formula	symmetry	case	method	result
Ga$_{2}$SnTe (gallium tin telluride)	#122	Zn incorporated on the Ga sublattice (Zn$_\text{Ga}$)	the study of a defect (r²SCAN, against HSE06's band edges)	formation energy of the defect with the Fermi level at mid-gap, under growth conditions that favour it 0.53 eV
intermetallic Ta$_{5}$Mo$_{4}$Mn	#12	-	r²SCAN	formation energy from the elements -0.16 eV atom⁻¹